Simulation summary

## rutile SnO2, oxygen divacancy (Va_O–Va_O), charge +2, atom: O with 3 Sn at 2.04 to 2.09 Å, 2.8 Å from the defect
HSE06 ΔSCF on r2SCAN geometries results
remark: such values missed their lab check
O 1s binding energy shift with respect to the pristine bulk: 0.82 eV

## the reaction MoCp(CO)2(NO)* → MoCp(CO)(NO)* + CO* on Mo(110) precovered with 11.4 H per nm², 1.75 nm² cell
rev-vdW-DF2 results
remark: this method missed its lab check on clean surfaces' barriers; the barrier may be too high, as the path starts above the reactants' lowest state
transition-state level on the energy profile, with the gas-phase reactant as zero: -4.19 eV
transition-state destabilisation relative to the clean surface, both energies referenced to the gas (positive = less stable): 1.40 eV

## low-density non-crystalline SiO2, reaction Si-O + HF → Si-F + H-O of one molecule with one Si-O bond, reactant geometry with the molecule by one typical bond, r(Si–O) = 1.61 Å, θ(Si–O–Si) = 146°, CN(attacked Si) = 4 O, CN(leaving O) = 2 Si
r2SCAN+rVV10 results
remark: the glass is a bond-switching model
r(Si_attacked–O_leaving): 1.60 Å
separation between the Si under attack and the incoming molecule's F: 3.73 Å
interatomic distance between the reacting molecule's F and the migrating H: 0.94 Å
d(O_leaving–H_transferred): 3.14 Å

## unsupported w-ZnO(0001) film (P6_3mc, 7 cation layers), no adsorbates
r2SCAN on r2SCAN+rVV10 geometries results
remark: not checked against measurements; unsure, as the film's gap is nearly or fully closed in r2SCAN+rVV10; includes the effect of the field from its faces' net charge
surface excess energy per unit area relative to the parent crystal, averaged over both sides: 1.930 J/m2
total energy with respect to the bulk wurtzite structure (space group P63mc): 311.0 meV per cation

## [Cd(NH2OH)(OH)(H2O)4]+ (solvent: water), octahedral, singlet, ligand bound by 1 amine N, protonated at O on N; ligand, in any protonation state: hydroxylamine
B3LYP-D4/C-PCM with no outer waters results
r(Cd–N_amine): 2.382 Å
Cd–O(hydroxo) bond length: 2.214 Å
shortest Cd–Ow bond distance: 2.374 Å
length of the longest cadmium–water bond: 2.409 Å

## L12 TaRh3
RPBE results
remark: not checked against measurements
AFS (sum of spin-up and spin-down): 30.6 Å⁻²
mean Fermi velocity vF: 5.88 ×10⁵ m/s
density of states at the Fermi level: 0.539 states/(eV atom)

## Lu8Te [P-62m, #189], at the r2SCAN equilibrium geometry
PBEsol results
Sharvin conductance per unit area through the (0001) plane: 0.517 ×10¹⁵ S/m²
Sharvin conductance per unit area through the (10-10) plane: 0.221 ×10¹⁵ S/m²
Sharvin conductance per unit area through the (11-20) plane: 0.222 ×10¹⁵ S/m²
Sharvin conductance per unit area through the (10-11) plane: 0.485 ×10¹⁵ S/m²

## Pd4/W(110), most stable cluster geometry obtained, surface reaction not included
PBEsol results
remark: the same calculation in r2SCAN+rVV10 missed its lab check
energy gain per atom on clustering of isolated adatoms (positive if clustering is favourable): 0.12 eV
adatom detachment energy (one atom, final state an isolated adatom): 0.19 eV
energy per atom relative to the bulk metal: -0.71 eV
Eb/n relative to isolated gas-phase atoms (positive = bound): 5.15 eV
energy required to break up into separate 2- and 2-atom clusters on the surface: 0.27 eV

## gaseous SnEt2Cl2, name: dichlorodiethyltin
B2GP-PLYP-D3(BJ)//ωB97X-D3(BJ) results
remark: not checked against measurements
ionization energy without geometry relaxation: 9.76 eV
first adiabatic ionization energy: 9.07 eV
EA_ad: 1.08 eV
vertical detachment energy (VDE) of the anion: 2.70 eV

## Si, substitutional As dopant complexed with a substitutional Zn dopant (As_Si–Zn_Si), charge 0, spin 1/2, about Cs symmetry, nucleus: As with 3 Si at 2.39 Å and 1 Zn at 2.45 Å, part of the defect, 3.93 Å from the atom with the most spin
HSE06 results
remark: the isotropic part lacks core polarization; in a test radical the isotropic part was over 25% off the all-electron value
⁷⁵As principal hyperfine coupling constant of smallest magnitude: -17.6 MHz
intermediate-magnitude principal value of the ⁷⁵As hyperfine tensor: -23.2 MHz
⁷⁵As principal hyperfine coupling constant of largest magnitude: -24.7 MHz

## gas-phase ion-pair formation e⁻ + SiH2(iBu) → SiH(iBu)⁺ + H⁻ + e⁻
B2GP-PLYP-D3(BJ)//ωB97X-D3(BJ) results
remark: not checked against measurements
thermochemical onset at 0 K: 10.08 eV

## TaN/o-Hf0.5Zr0.5O2/TaN stack in short circuit ((001)-oriented Pca2_1 film, Ta-terminated (111) electrodes), 8 cation planes thick, ordered alloy, rock-salt TaN strained to fit the film, abrupt single-domain model, polarization counted from cubic fluorite, polarized from bottom to top, with one O moved from the film's outermost layer into the electrode at the top interface, one per 79 Å², neutral cell, planes counted from the interface that the polarization points away from
r2SCAN+rVV10 results
remark: not checked against measurements; an electrode reconstructed; the vacancy moved or changed its form; the defect is spread over several sites
avg. cation Bader charge, cation plane no. 7: 2.66 e
avg. cation Bader charge, cation plane no. 8: 2.15 e